First-principles data

crystal  space group  method  modulus of rigidity [GPa]  Young's modulus E [GPa]
A15 Mo3Ir  -  DFT-LDA  119  317
ScIr2O6  No. 162  r²SCAN  51  140
ilmenite-type KSbO3  -  r²SCAN+rVV10  38  99
As2Te2S  No. 166  r²SCAN+rVV10  23  58
ThS  No. 225  r²SCAN  40.6  110
AcFeO3  No. 221  r²SCAN+U  103  261
orthorhombic Gd2TiO5  -  r²SCAN+U  66.8  173
HfVW  No. 74  r²SCAN  54  148